Calculated properties

Calculations on HF on IrSi(011) (axes b < a < c), Si termination, precovered with 10.2 F per nm² (simulation cell of 1.57 nm² in the surface plane) with rev-vdW-DF2 (remark: the surface itself rearranges; the layer rearranges into a lower form than its reference; an adsorbed state may be short-lived; the layer has a lower arrangement that the search missed; the search may have missed a lower arrangement of the layer; may include a further rebuilding of the surface) yield an adsorbate net charge from Bader charge analysis of 0.00 e, a ΔΦ (after minus before adsorption) of -0.13 eV and a highest-frequency harmonic mode of the adsorbate of 3627 cm^-1. With LAK ΔSCF on r²SCAN geometries, we obtain for an In atom (neighbours O at 2.07, 2.13, 2.18, 2.21, 2.26 and 2.31 Å; nearest metal In at 2.96 Å; 2.97 Å from the defect) at interstitial H (charge +1; as a hydroxyl; nearest metals In at 2.6 Å, In at 2.7 Å, In at 2.7 Å, Ga at 2.8 Å and In at 3.0 Å) in amorphous oxide with a metal composition of In:Ga:Zn = 3:2:1 (remark: not checked against measurements; a learned potential made the glass; without the cell's charged background, about 0.2 eV higher per unit of positive charge) an In 3d BE shift vs. mean In BE of the defect-free film of 0.05 eV. With r²SCAN+rVV10, we obtain for tetragonal (P42/nmc) ZrO2 with Ce on 12.5% of the cation sites (clamped to the polar phase's (111) plane at +2% biaxial strain, in its own lowest orientation, one quasi-random Zr28Ce4O64 cell) (remark: this method missed its lab check; the tetragonal cell is distorted, and is tetragonal only on average) a total energy relative to the ferroelectric orthorhombic (Pca2_1) film of 2.0 meV per formula unit. With r²SCAN, we obtain for Ni_i migration in rhodium silicide (Pnma) (c > a > b) a net Bader charge of the Ni atom in the transition state of -0.40 e, a m_Ni at the TS of 0 μ_B, a saddle-point relaxation volume of 12.8 Å^3, a minimum Ni-Si distance at the transition state of 2.12 angstrom and a minimum Ni-Rh distance at the transition state of 2.43 angstrom. Calculations on a C atom (bonded to 1 H at 1.09 Å and 3 Si at 1.85 to 1.86 Å; bonded to the added H; 3.9 Å into the 4H-SiC from the interface at the Si face (0001) of 4H-SiC) at a Si vacancy with added 2 H (charge -1; spin moment 1 μB; 3.4 Å into the 4H-SiC from the interface at the Si face (0001) of 4H-SiC) in a stack of SiO2 on the polar faces of 4H-SiC with HSE06 ΔSCF (remark: atoms' shifts narrowly missed their lab check; one small model of the interface; the mean of any spin-split line) yield a ΔBE (C 1s, same atom, with defect minus without) of -0.52 eV. With PBEsol, we obtain for strontium and tungsten co-doped ZrO2, antipolar orthorhombic phase (Pbca), at 3.12% and 3.12% of cation sites, respectively (zero external stress, random alloy modelled by one Zr30SrWO64 SQS) (remark: not checked against measurements) an energy relative to the polar orthorhombic Pca2_1 phase of -13.1 meV per formula unit. Calculations on the GaCl2 + NiPr2 dissociation channel of the isolated GaCl2(NiPr2) molecule with B2GP-PLYP-D3(BJ)//ωB97X-D3(BJ) (remark: not checked against measurements) yield a BDE at 0 K of 3.27 eV. Calculations on a single Al adatom at an A step (with a square microfacet) of Co(0001) with transition-state theory on r²SCAN+rVV10 with RPBE's prefactor (remark: this method missed its lab check on barriers; the prefactor is assumed, and may be tenfold off) yield an exchange rate per path for step descent at 25 °C of 750000 s⁻¹, an exchange rate per path for step descent at 100 °C of 1.5e+07 s⁻¹, an exchange rate per path for step descent at 250 °C of 4.4e+08 s⁻¹ and an exchange rate per path for step descent at 400 °C of 2.9e+09 s⁻¹.